Computed values

Within r²SCAN, the 193Ir Mössbauer effect in tetragonal IrPd4Pt15 in P4/mmm is found to have an Ir isomer shift relative to Ir metal of -0.69 mm/s. U3Fe2C5 in I4/mmm was studied in r²SCAN, where its Fermi-level DOS including spin-orbit effects equals 0.94 per eV per atom. Within r²SCAN, monoclinic Sc4Mg3Bi in C2/m is found to have a log-log slope of magnetic moment versus volume of 0.82 and a bulk modulus of 53.6 GPa. tetragonal ordered Ta2.5Nb0.5W2 in P4/mmm was studied in r²SCAN, where its zz component of the Nb electric-field-gradient tensor in its principal axis system equals -1.00 ×10²¹ V/m², its (V_xx − V_yy)/V_zz at the Nb site equals 0.00, its Nb NQCC (absolute value) equals 7.73 MHz and its highest-frequency Nb NQR line equals 1.29 MHz. Within r²SCAN, monoclinic La2Ni2Zn in C2/c is found to have a width of the hyperbolic region of 0.00 eV and an average interband ε₂ between 800 and 2500 nm of 47. Within r²SCAN, MoN in Pm-3m is found to have an occupation n_4d per Mo atom of 4.4, an occupied Mo 4d band centre relative to E_F of -3.46 eV, an occupation n_2p per N atom of 4.0 and an occupied N 2p band centre relative to E_F of -4.47 eV. Within r²SCAN+U, Ba5Y8Ni4O21 in I4/m is found to have a zz component of the Ni electric-field-gradient tensor in its principal axis system of 5.55 ×10²¹ V/m², a (V_xx − V_yy)/V_zz at the Ni site of 0.02, a Ni NQCC (absolute value) of 21.7 MHz and a highest-frequency Ni NQR line of 10.9 MHz. Within r²SCAN+rVV10 shifted to the HSE06 gap, C8H16Br4S4Sn in Cmcm is found to have a refractive index n_a at 589 nm of 2.06, an index of refraction for b-polarized light (589 nm) of 1.94 and a real part of the refractive index for E ∥ c at 589 nm of 2.13. Within r²SCAN, tetragonal Ta2NbAu in P4/mmm is found to have a ρ × λ (worst axis) of 9.69 ×10⁻¹⁶ Ω m². orthorhombic RhPd5Al6 in Cmmm was studied in r²SCAN, where its mean atomic volume equals 14 Å³ per atom. Within r²SCAN, rhombohedral Cs2BaBe2F8 in R-3m is found to have an E above hull of 22 meV per atom, an energy of cohesion of 4.97 eV/atom and a theoretical density of 4.40 g/cm³. Ca2Sn3O8 in C2/m was studied in r²SCAN shifted to the HSE06 gap, where its direct absorption edge (α = 1 μm⁻¹) equals 4.71 eV, its theoretical absorption threshold measured from the band-gap energy equals 0.39 eV, its direct absorption edge (α = 10 μm⁻¹) equals 5.47 eV, its α_dir(589 nm) equals 0.00 per μm and its ideal PCE at 0.5 μm absorber thickness (direct transitions only) equals 0.0 %.